Computed values

1. Mg2HgIn2Pb (#6), -1% biaxial strain in the (010) plane: MACE-MPA-0 (machine-learned potential) strain energy E_s 0.467 meV/atom, ⟨σ_∥⟩ (tension positive) -0.293 GPa
2. Cd3Ga2SnO8 (#8), +1% biaxial strain in the (100) plane: DFT-PBE strain energy E_s 1.321 meV/atom, ⟨σ_∥⟩ (tension positive) 1.725 GPa
3. ordered Hg0.5Zn0.5S0.5Se0.5 (#160), -1.2% uniaxial strain along [0001]: Stillinger-Weber (force field) strain energy E_s 0.909 meV/atom, uniaxial stress (tension positive) -1.018 GPa
4. BiRuO3 (R3c), +3% biaxial strain in the (0001) plane, other dimensions held: MACE-MPA-0 (machine-learned potential) strain energy E_s 23.22 meV/atom, ⟨σ_∥⟩ (tension positive) 8.996 GPa
5. ordered Sn0.25Si0.25Ge0.5 (#115), +3.6% uniaxial strain along [001], other dimensions held: DFT-r2SCAN strain energy E_s 10.70 meV/atom, uniaxial stress (tension positive) 3.991 GPa
6. ordered Ba0.5Sr0.5TiO3 (#38), +2.4% shear strain between [010] and [001]: MACE-MPA-0 (machine-learned potential) strain energy E_s 0.504 meV/atom, shear stress component 0.544 GPa
7. potassium tritelluride (#62), +0.75% biaxial strain in the (001) plane: DFT-PBEsol strain energy E_s 0.135 meV/atom, ⟨σ_∥⟩ (tension positive) 0.218 GPa
8. ordered Mo0.5W0.5S2 (#187), +1% biaxial strain in the (0001) plane: PET-MAD-S 1.6+D3(BJ) (machine-learned potential) strain energy E_s 3.478 meV/atom, ⟨σ_∥⟩ (tension positive) 3.047 GPa
9. ordered Hf0.5Ti0.5O2 (#7), -0.5% uniaxial strain along [100]: MACE-MPA-0+D3(BJ) (machine-learned potential) strain energy E_s 0.233 meV/atom, uniaxial stress (tension positive) -1.373 GPa
10. Co3NiSi8 (#65), +2% biaxial strain in the (010) plane, other dimensions held: PET-OMAD-S (machine-learned potential) strain energy E_s 12.08 meV/atom, ⟨σ_∥⟩ (tension positive) 7.029 GPa
11. CaH12O6Br2 (#150), +1% uniaxial strain along [0001]: DFT-PBEsol strain energy E_s -0.027 meV/atom, uniaxial stress (tension positive) 0.285 GPa
12. ordered Si0.5Ge0.5 (#187), -1.5% biaxial strain in the (10-10) plane: AM05 strain energy E_s 5.839 meV/atom, ⟨σ_∥⟩ (tension positive) -2.990 GPa